Simulation summary

reaction IrO(Cp)* → IrO* + (Cp)* on Ir(111)
functional: harmonic transition-state theory on r²SCAN+rVV10//rev-vdW-DF2
remark: the same calculation in rev-vdW-DF2 missed its lab check on barriers
log10 of the forward rate constant in s⁻¹ (200 °C): 7.5
log10 of the forward rate constant in s⁻¹ (300 °C): 8.4
log10 of the forward rate constant in s⁻¹ (400 °C): 9.1
log10 of the backward rate constant in s⁻¹ (300 °C, per site at unit coverages): 2.4

surface reaction SiH3SiH2SiH2_ads → SiH2SiH2_ads + SiH3_ads on C54 TiSi2(111), Si termination
functional: harmonic transition-state theory on rev-vdW-DF2
remark: this method missed its lab check on barriers
log10 of the forward rate constant in s⁻¹ (200 °C): 8.6
log10 of the forward rate constant in s⁻¹ (300 °C): 9.3
log10 of the forward rate constant in s⁻¹ (400 °C): 9.7
log10 of the backward rate constant in s⁻¹ (300 °C, per site at unit coverages): 8.0

reaction Al(N(CH3)2)2* → Al(N(CH3)2)* + N(CH3)2* on Al-terminated Al3Ti(110)
functional: harmonic transition-state theory on RPBE//rev-vdW-DF2
log10 of the forward rate constant in s⁻¹ (200 °C): 2.2
log10 of the forward rate constant in s⁻¹ (300 °C): 4.2
log10 of the forward rate constant in s⁻¹ (400 °C): 5.7
log10 of the backward rate constant in s⁻¹ (300 °C, per site at unit coverages): 9.5

elementary step CH3OH* + O* ⟶ CH3O* + OH* on O-precovered Ru(0001) at 11.8 O per nm², surface cell area 1.02 nm²
functional: harmonic transition-state theory on RPBE//rev-vdW-DF2
log10 of the forward rate constant in s⁻¹ (200 °C, per site at unit coverages): 6.7
log10 of the forward rate constant in s⁻¹ (300 °C, per site at unit coverages): 7.7
log10 of the forward rate constant in s⁻¹ (400 °C, per site at unit coverages): 8.4
log10 of the backward rate constant in s⁻¹ (300 °C, per site at unit coverages): 8.3